Task: estimate the PBEsol result for AlCu2BSe4 (I-4, #82) (+3% strain along the [001] axis, no transverse cell relaxation) (remark: without LO-TO splitting).
Answer: highest Γ-point phonon frequency 526 cm-1

Q: What does MACE-MPA-0 (machine-learned potential) give for NiF3 (R-3c, #167) (using the PdF3 cell parameters) (remark: without LO-TO splitting)?
A: The highest Γ-point phonon frequency is 356 cm-1.